* single Co adatom on the Mo(110) surface alloy with 25 at.% Au in the outermost layer: transition-state theory on RPBE with r²SCAN+rVV10's prefactor (remark: not checked against measurements; functionals disagree on its spin; the added element's arrangement is assumed; the prefactor is assumed, and may be tenfold off) adatom-surface atom exchange rate per path at 25 °C 1500 s⁻¹, adatom-surface atom exchange rate per path at 100 °C 110000 s⁻¹, adatom-surface atom exchange rate per path at 250 °C 1.5e+07 s⁻¹, adatom-surface atom exchange rate per path at 400 °C 2.2e+08 s⁻¹
* isolated W adatom on strained Cu(100) (in-plane εxx = εyy = −3%): transition-state theory on RPBE with r²SCAN+rVV10's prefactor (remark: not checked against measurements; the adatom is metastable, as it's lower once it enters or rearranges the surface; functionals disagree on its spin; the prefactor is assumed, and may be tenfold off) adatom-surface atom exchange rate per path at 25 °C 1800 s⁻¹, adatom-surface atom exchange rate per path at 100 °C 120000 s⁻¹, adatom-surface atom exchange rate per path at 250 °C 1.5e+07 s⁻¹, adatom-surface atom exchange rate per path at 400 °C 2.1e+08 s⁻¹